DFT results

## C$_{42}$H$_{24}$N$_{16}$Se$_2$ (space group P$\bar{1}$, no. 2)
rVV10 results
electronic DOS in a window of about ±0.4 eV centered on the Fermi energy: 0.071 states/eV per atom
G$_{Hill}$: 5.15 GPa
E$_{Hill}$: 13.77 GPa
Poisson's ratio (Voigt–Reuss–Hill average): 0.338